Simulation summary

* Ga$_2$AuRh$_2$MnTi$_2$ (space group P$\bar{4}$m2): r2SCAN E$_f$ -0.6 eV atom⁻¹